Computed values

Q: What does r2SCAN+D3(BJ) give for a Br substitutional on Te in V2Te (P4/nmm, No. 129) (1 in every 8 substituted)?
A: The ΔE_sub is -0.09 eV.

Q: What does SOGGA give for a Ta substitutional on Ca in CaWO4 (C2/c, No. 15) (1 in every 4 substituted) (remark: doubtful)?
A: The ΔE_sub is 4.46 eV.

Q: What does DFT (LDA) give for a Cd substitutional on Au (14-fold site) in Au8Cu4Bi (C2/m, No. 12) (1 in every 16 substituted) (remark: doubtful: it includes the strain energy of another functional's geometry)?
A: The ΔE_sub is -0.37 eV.

Task: estimate the GAM result for a Cl substitutional on Se (site 1 of 2) in Y4ZnSe3 (I4/mmm, No. 139) (1 in every 12 substituted) (remark: doubtful: it includes the strain energy of another functional's geometry).
Answer: ΔE_sub 0.33 eV

Task: estimate the DFT-r2SCAN result for an Al substitutional on Co in V2CoGa (P4/mmm, No. 123) (1 in every 8 substituted).
Answer: ΔE_sub -2.10 eV

Q: What does DFT-PBEsol give for a S substitutional on O (next to 2 Cu) in Ba2CuO3 (Immm, No. 71) (1 in every 15 substituted)?
A: The ΔE_sub is 2.26 eV.

Task: estimate the N12 result for a Mg substitutional on Mn in MnFe2Al (I4/mmm, No. 139) (1 in every 8 substituted) (remark: doubtful: it includes the strain energy of another functional's geometry).
Answer: ΔE_sub 1.63 eV

Q: What does MS-B86bl give for a Sb substitutional on Ge in Sc4Ge2O (I4/mmm, No. 139) (1 in every 10 substituted) (remark: doubtful: it includes the strain energy of another functional's geometry)?
A: The ΔE_sub is -0.15 eV.

Task: estimate the DFT-r2SCAN result for As substituting for Ge (site 2 of 3) in SnGe6Si (I-4) (1 in 24) (remark: doubtful).
Answer: ΔE_sub 0.41 eV

Task: estimate the PET-MAD-S 1.6 (machine-learned potential) result for Nb substituting for Ti in Ti4Co7Ge6 (Im-3m) (1 in 8).
Answer: ΔE_sub 0.81 eV

Task: estimate the MS1 result for C substituting for N (site 2 of 2) in B5N3P2 (Imm2) (1 in 21) (remark: doubtful: it includes the strain energy of another functional's geometry).
Answer: ΔE_sub 1.32 eV

Task: estimate the PET-OMAD-S (machine-learned potential) result for a Hg substitutional on Au in BaAu3Ga2 (P6/mmm, No. 191) (1 in every 18 substituted).
Answer: ΔE_sub 0.38 eV

Task: estimate the DFT-PBEsol result for a S substitutional on As (site 3 of 5) in In3Al3PAs5 (Pm, No. 6) (1 in every 10 substituted).
Answer: ΔE_sub -0.12 eV

Q: What does MS1 give for Se substituting for Te in ScSbTe (I4/mmm) (1 in 10)?
A: The ΔE_sub is -0.41 eV.

Q: What does DFT-HSE06 give for a Zn substitutional on Cu in AgCu2Ga2 (P4/mbm, No. 127) (1 in every 12 substituted)?
A: The ΔE_sub is 0.54 eV.

Q: What does DFT-r2SCAN give for Fe substituting for Ni (site 2 of 2) in TiNi6Zn (P4/mmm) (1 in 24)?
A: The ΔE_sub is 0.37 eV.

Q: What does DFT-r2SCAN give for an Au substitutional on Cu in Sc3Cu3SiGe2 (P31m, No. 157) (1 in every 9 substituted)?
A: The ΔE_sub is -0.23 eV.

Task: estimate the DFT-r2SCAN result for Fe substituting for Si in orthorhombic ZnSiN2 (Pna21) (1 in 8).
Answer: ΔE_sub 4.83 eV

Task: estimate the DFT-HSE06 result for a Mn substitutional on Fe (site 2 of 2) in hexagonal BaFeO3 (1 in every 6 substituted) (remark: doubtful: it includes the strain energy of another functional's geometry).
Answer: ΔE_sub -2.00 eV

Q: What does DFT-r2SCAN give for P substituting for Te in AgBiTe2 (R-3m) (1 in 14)?
A: The ΔE_sub is 1.11 eV.

Task: estimate the SG4 result for a Si substitutional on As (site 1 of 2) in Ca8As5Se (I-4, No. 82) (1 in every 10 substituted).
Answer: ΔE_sub 2.21 eV

Task: estimate the r2SCAN+D3(BJ)-ATM result for a Zr substitutional on Al in PdAl2 (Fm-3m, No. 225) (1 in every 16 substituted).
Answer: ΔE_sub 0.75 eV

Task: estimate the DFT-PBEsol result for a Be substitutional on Mg in post-perovskite MgSiO3 (1 in every 6 substituted).
Answer: ΔE_sub 1.01 eV

Q: What does DFT-PBEsol give for an Au substitutional on Pd (site 2 of 2) in D022 TaPd3 (I4/mmm, No. 139) (1 in every 27 substituted)?
A: The ΔE_sub is 0.47 eV.